Within r2SCAN molecular dynamics, one impact of a neutral 15 eV Ar atom on reconstructed a-Al2O3 surface with F (incident along the normal, aimed at a point 0.1 Å from the highest Al atom, on a line that passes 0.84 Å from F 1.3 Å above the top and 0.10 Å from Al at the top, slab at 0 K, depths below the host's highest atom, negative above it) (remark: one trajectory, not a mean; a learned potential made the glass) is found to have an instantaneous depth of the bombarding particle 53.5 fs into the trajectory of -1.47 Å, an instantaneous depth of the bombarding particle 85.4 fs into the trajectory of -1.45 Å, an instantaneous depth of the bombarding particle 121.3 fs into the trajectory of -1.88 Å, an instantaneous depth of the bombarding particle 151.6 fs into the trajectory of -2.36 Å and an instantaneous depth of the bombarding particle 183.2 fs into the trajectory of -2.87 Å.
One impact of a neutral 25 eV N atom on β-phase Si3N4(0001), clean and reconstructed (incident along the normal, aimed at a point 0.1 Å from the highest Si atom, on a line that passes 0.10 Å from Si 0.6 Å below the top and 1.66 Å from N at the top, slab at 0 K, depths below the host's highest atom, negative above it) was studied in r2SCAN molecular dynamics (remark: one trajectory, not a mean), where its instantaneous depth of the bombarding particle 0.5 fs into the trajectory equals -2.86 Å, its instantaneous depth of the bombarding particle 3.9 fs into the trajectory equals -2.23 Å, its instantaneous depth of the bombarding particle 7.3 fs into the trajectory equals -1.60 Å, its instantaneous depth of the bombarding particle 10.7 fs into the trajectory equals -0.97 Å, its instantaneous depth of the bombarding particle 14.2 fs into the trajectory equals -0.45 Å and its instantaneous depth of the bombarding particle 17.6 fs into the trajectory equals -0.50 Å.
One impact of a neutral 15 eV Ar atom on bare GaN(10-10) (incident along the normal, on a line that passes 1.79 Å from N at the top and 1.80 Å from Ga 0.3 Å below the top, slab at 0 K, depths below the host's highest atom, negative above it) was studied in r2SCAN molecular dynamics (remark: one trajectory, not a mean), where its instantaneous depth of the bombarding particle 63.2 fs into the trajectory equals -0.38 Å, its instantaneous depth of the bombarding particle 79.8 fs into the trajectory equals -0.94 Å, its instantaneous depth of the bombarding particle 93.9 fs into the trajectory equals -1.54 Å, its instantaneous depth of the bombarding particle 107.9 fs into the trajectory equals -2.16 Å and its instantaneous depth of the bombarding particle 121.9 fs into the trajectory equals -2.78 Å.
One impact of a neutral 25 eV Kr atom on bare W(110) (incident along the normal, on a line that passes 0.87 Å from W at the top and 0.84 Å from W 2.1 Å below the top, slab at 0 K, depths below the host's highest atom, negative above it) was studied in r2SCAN molecular dynamics (remark: one trajectory, not a mean), where its instantaneous depth of the bombarding particle 53.3 fs into the trajectory equals -1.20 Å, its instantaneous depth of the bombarding particle 70.4 fs into the trajectory equals -1.39 Å, its instantaneous depth of the bombarding particle 101.2 fs into the trajectory equals -2.38 Å, its instantaneous depth of the bombarding particle 115.5 fs into the trajectory equals -2.92 Å, its instantaneous depth of the bombarding particle 129.7 fs into the trajectory equals -3.46 Å and its instantaneous depth of the bombarding particle 158.1 fs into the trajectory equals -4.54 Å.
Within r2SCAN molecular dynamics, one impact of a neutral 25 eV Ar atom on Ge(100)-(2×1), with one Cl on each dimer atom (incident along the normal, on a line that passes 0.90 Å from Cl 2.0 Å above the top and 0.65 Å from Ge at the top, slab at 0 K, depths below the host's highest atom, negative above it) (remark: one trajectory, not a mean) is found to have an instantaneous depth of the bombarding particle 37.5 fs into the trajectory of -2.56 Å, an instantaneous depth of the bombarding particle 48.2 fs into the trajectory of -2.17 Å, an instantaneous depth of the bombarding particle 70.5 fs into the trajectory of -1.45 Å, an instantaneous depth of the bombarding particle 116.8 fs into the trajectory of -1.31 Å, an instantaneous depth of the bombarding particle 137.2 fs into the trajectory of -1.77 Å and an instantaneous depth of the bombarding particle 179.8 fs into the trajectory of -2.89 Å.